HSE06 hybrid DFT gives Sr2GdO4 in Pbam (remark: doubtful: it includes the strain energy of another functional's geometry) an E_f of -2.70 eV atom⁻¹. N12 gives BiAs3S6 in P21/m (remark: doubtful: it includes the strain energy of another functional's geometry) an E_f of -0.11 eV atom⁻¹. HSE06 hybrid DFT predicts that SrTaIr in P4/nmm (remark: doubtful: it includes the strain energy of another functional's geometry) has an E_f of -0.44 eV atom⁻¹. SCAN+rVV10 predicts that GeBiSbSe4 in Pm (remark: doubtful: it includes the strain energy of another functional's geometry) has an E_f of -0.23 eV atom⁻¹.